{"formula": "Zr2Ti2N3", "sg": "C2/m", "case": "(001) surface, 10.2 Å film", "xc": "r2SCAN+SOC", "remark": "doubtful: it includes the strain energy of another functional's geometry", "surface energy per unit area [J/m^2]": 2.11}
{"formula": "Nb6Mo5Al", "sg": "C2/m, #12", "case": "V_Nb^{0} center (next to 1 Al, 7 Mo and 6 Nb), 24-atom supercell, referenced to the pure elements", "xc": "OFR2", "remark": "doubtful: it includes the strain energy of another functional's geometry", "energy of formation [eV]": 4.28}
{"formula": "Cd6Se5Te", "sg": "Pm, #6", "case": "P_Se center (site 3 of 5), on 1 of 10 sublattice sites", "xc": "HSE03", "calculated HOMO-LUMO gap [eV]": 0.000}
{"formula": "ZrCoSi(100)", "sg": "Pnma, #62", "case": "12.8 Å thick", "xc": "PBEsol", "surface energy per unit area [J/m^2]": 2.56}
{"formula": "Cd2Zn2SSe3", "sg": "Amm2, #38", "case": "V_Zn^{0} center (next to 4 Se), 32 atoms per supercell", "xc": "r2SCAN+rVV10", "remark": "doubtful: the moment doesn't fit the electron count, so bands are partly filled on this k-mesh", "calculated widest gap in the density of states around EF [eV]": 1.223, "calculated HOMO-LUMO gap [eV]": 0.000}
{"formula": "beta-GaS", "case": "Ir_S center, on 1 of 16 sublattice sites", "xc": "r2SCAN", "calculated widest gap in the density of states around EF [eV]": 1.014, "calculated HOMO-LUMO gap [eV]": 0.000, "experimental value": "undoped GaS (P63/mmc): band gap 2.4 eV (approximate)"}
{"formula": "CaMg2Rh", "sg": "Pnma, #62", "case": "Mg_Ca^{0} center, 32 atoms per supercell", "xc": "SCAN+rVV10", "D(E) averaged from about 0.4 eV below to about 0.4 eV above EF [states/eV per atom]": 0.450}
{"formula": "Au5Zn2Ga2(001)", "sg": "C2/m, #12", "case": "10.5 Å thick", "xc": "PBEsol", "average nearest-neighbour interatomic distance [Å]": 2.567, "vertical distance between the film's topmost and bottommost nuclei [Å]": 8.415, "smallest interatomic separation [Å]": 2.528}
{"formula": "HfRhAs", "case": "(10-10) slab, approximately 11 Å thick, indexed in the ordered unit cell, with Cr on the outermost Hf sites", "xc": "HSE06", "calculated bandgap energy [eV]": 0.00}
{"formula": "BaLa3", "sg": "P4/mmm, #123", "xc": "vdW-DF-cx", "calculated bandgap energy [eV]": 0.00}
{"formula": "Fe7GaN2", "sg": "Fm-3m, #225", "case": "O_N center, on 1 of 8 sublattice sites", "xc": "PBEsol", "cell length a [Å]": 7.402, "average distance from the impurity site to the 6 nearest atoms [Å]": 1.878, "volume change per atom [%]": 0.883}
{"formula": "Y2Pd4ZnSi3", "sg": "P-4m2, #115", "case": "Y_i^{0} center, 30 atoms per supercell", "xc": "r2SCAN", "maximum atomic displacement in the host lattice [Å]": 2.380}
{"formula": "ordered Sn0.5Ge0.5", "sg": "Cm, #8", "xc": "HSE06", "calculated bandgap energy [eV]": 0.00}
{"formula": "Si4C", "sg": "I41/amd, #141", "case": "P_Si center (next to 2 C), on 1 of 40 sublattice sites", "xc": "r2SCAN", "cell length a [Å]": 3.527, "unit-cell edge length c [Å]": 25.30, "average distance from the impurity site to the 2 nearest atoms [Å]": 1.994, "volume change per atom [%]": -0.191}
{"formula": "Fr2RbScF6", "sg": "Fm-3m, #225", "xc": "HSE06", "calculated widest gap in the density of states around EF [eV]": 8.389, "calculated HOMO-LUMO gap [eV]": 8.389}
{"formula": "CuSbS", "sg": "Pnma, #62", "xc": "r2SCAN", "cell length a [Å]": 11.96, "b-axis lattice constant [Å]": 3.999, "unit-cell edge length c [Å]": 5.646}